1. gaseous GaEt3⁻, doublet, anion of: triethylgallium (TEGa): ωB97X-D3(BJ) (remark: the ion is at best metastable) central atom–ligand distance d(Ga–C) 2.041 Å, C–Ga–C valence angle 110 deg
2. gaseous GaMe3(NH3): PBE0-D3(BJ) interatomic distance between the central gallium atom and the carbon atom of the ligand 1.983 Å, interatomic distance between the central gallium atom and the nitrogen atom of the ligand 2.189 Å, intrinsic atomic orbital partial charge on the central gallium 0.85 e, q(Ga) of the central atom from Bader analysis 1.37 e
3. gaseous GaMe(SH), name: methyl(sulfanyl)gallium: ωB97X-D3(BJ) Ga–C separation 1.989 Å, Ga–S separation 2.224 Å, angle subtended at Ga by C and S 115 deg
4. reaction of Ga(C2H5)3 with SiH4 to form Ga(C2H5)2(SiH3) and C2H6 in the gas phase: ωB97X-D3(BJ) R_Ga–C (reacting bond in reactant 1) 1.98 Å, Mayer's bond order for the reacting gallium-carbon bond in the first-listed reactant 1.01, q(Ga) (Hirshfeld, reactant 1) 0.50 e, separation between the H and Si atoms of the second reactant's reacting bond 1.48 Å, MBO of the reacting H–Si bond in reactant 2 0.96
5. gaseous GaMe(dmae)⁺, singlet, cation of: (2-dimethylaminoethoxo)(methyl)gallium: ωB97X-D3(BJ) central atom–ligand distance d(Ga–C) 1.917 Å, Ga–O separation 1.763 Å, Ga–N separation 2.023 Å, angle subtended at Ga by C and N 125 deg, angle subtended at Ga by C and O 144 deg, angle subtended at Ga by N and O 91 deg
6. gaseous GaMeF⁺, singlet, cation of: fluoro(methyl)gallium: ωB97X-D3(BJ) Ga–C separation 1.905 Å, Ga–F separation 1.681 Å, angle subtended at Ga by C and F 180 deg
7. gaseous GaCp, name: (cyclopentadienyl)gallium: ωB97X-D3(BJ) central atom–ligand distance d(Ga–C) 2.410 Å
8. ligand redistribution GaF3(g) + Al(CH3)3(g) → Ga(CH3)F2(g) + Al(CH3)2F(g): ωB97X-D3(BJ) length of the new gallium–carbon bond in the first reaction product 1.93 Å, first-product Mayer bond order for the newly created Ga–C bond 1.11, Ga Hirshfeld charge (first product) 0.69 e, d(Al–F) of the new bond in the second product 1.67 Å, Mayer bond order of the second product's new aluminum–fluorine bond 1.06, Hirshfeld (stockholder) charge on the second product's Al atom 0.65 e